DFT results

| compound | symmetry | system | functional | remark | result |
|---|---|---|---|---|---|
| AlCa2Sn3 | Cm | - | HSE06 hybrid DFT | - | DOS within ~0.2 eV of E_F 0.399 states/eV per atom |
| CdO | Fm-3m | -2.4% uniaxial strain along [001] | AM05 | - | DOS within ~0.2 eV of E_F 0.174 states/eV per atom; avg. Fermi velocity v_F 2.401 10⁵ m/s; E(ε) − E(0) 3.921 meV per atom; uniaxial stress σ (positive in tension) -3.611 GPa |
| TiPd4 | I4/m | - | DFT (PBEsol) | - | DOS within ~0.2 eV of E_F 1.000 states/eV per atom; G_H 66.04 GPa; VRH-averaged elastic modulus E 178.6 GPa; stiffness matrix element C11 276.6 GPa; stiffness matrix element C12 145.5 GPa; stiffness matrix element C13 178.6 GPa |
| CaCo2Si2 | I4/mmm | - | SG4 | - | DOS within ~0.2 eV of E_F 0.424 states/eV per atom |
| Au3Rh | Pm-3m | - | SCAN | doubtful | DOS within ~0.2 eV of E_F 0.896 states/eV per atom |
| HfN4TiZr2 | Pmmm | - | HSE06 hybrid DFT | - | DOS within ~0.2 eV of E_F 0.262 states/eV per atom |
| Cu2Ge2Y | I4/mmm | - | MN15-L | - | DOS within ~0.2 eV of E_F 0.217 states/eV per atom |
| Hf2InS | R3m | - | HSE06 hybrid DFT | - | DOS within ~0.2 eV of E_F 0.451 states/eV per atom; avg. Fermi velocity v_F 3.773 10⁵ m/s |
| AuCuMg2 | P4/mmm | - | DFT (PBEsol) | - | DOS within ~0.2 eV of E_F 0.290 states/eV per atom; avg. Fermi velocity v_F 11.18 10⁵ m/s; G_H 34.22 GPa; VRH-averaged elastic modulus E 90.58 GPa; stiffness matrix element C11 147.3 GPa; stiffness matrix element C12 28.08 GPa |
| Nb2Pt2Sr | I4/mmm | - | DFT-LDA | - | DOS within ~0.2 eV of E_F 1.123 states/eV per atom |
| GeYZn2 | P4/mmm | (001)-plane biaxial strain: +2.4%, cell clamped out of plane | HSE06 hybrid DFT | - | DOS within ~0.2 eV of E_F 0.247 states/eV per atom; avg. Fermi velocity v_F 10.42 10⁵ m/s; E(ε) − E(0) 13.31 meV per atom; average in-plane stress (tensile positive) 4.407 GPa |
| GeMo3Si2 | P4/mmm | - | LDA (VWN) | - | DOS within ~0.2 eV of E_F 1.057 states/eV per atom |
| CdNi6Ta | P4/mmm | - | N12 | - | DOS within ~0.2 eV of E_F 0.790 states/eV per atom |
| PtTi3 | Pm-3n | +1% (111) biaxial strain | DFT-LDA | - | DOS within ~0.2 eV of E_F 1.194 states/eV per atom; E(ε) − E(0) 1.942 meV per atom; average in-plane stress (tensile positive) 2.235 GPa |
| Si6TaTiZr | P2 | - | HSE06 hybrid DFT | - | DOS within ~0.2 eV of E_F 0.232 states/eV per atom |
| Sc3GaO | Pmmm | - | rev-vdW-DF2 | - | DOS within ~0.2 eV of E_F 0.558 states/eV per atom |
| HfZr2Pt3In3 | Amm2 | - | r2SCAN meta-GGA | - | DOS within ~0.2 eV of E_F 0.257 states/eV per atom |
| AgAl | Pmma | - | LDA (VWN) | - | DOS within ~0.2 eV of E_F 0.201 states/eV per atom; avg. Fermi velocity v_F 8.988 10⁵ m/s |
| AlEr2Ni2 | Immm | - | WC | - | DOS within ~0.2 eV of E_F 6.821 states/eV per atom; spin polarisation near the Fermi level -89.92 %; maximum site-projected spin moment 2.477 μ_B |
| Al2BiSbTe4 | P2/m | at 2 GPa | TM | - | DOS within ~0.2 eV of E_F 0.425 states/eV per atom |
| AsIn3P3Sb | Amm2 | in the In3GaP3As lattice | DFT (PBEsol) | - | DOS within ~0.2 eV of E_F 0.318 states/eV per atom |
| BaNi3Zn2 | P6/mmm | - | LDA (VWN) | - | DOS within ~0.2 eV of E_F 0.422 states/eV per atom |
| NbSe3TeW | P3m1 | - | r2SCAN+D3(BJ) | - | DOS within ~0.2 eV of E_F 0.537 states/eV per atom |
| Ga5N4Sb | Cm | - | r2SCAN meta-GGA | doubtful | DOS within ~0.2 eV of E_F 0.094 states/eV per atom |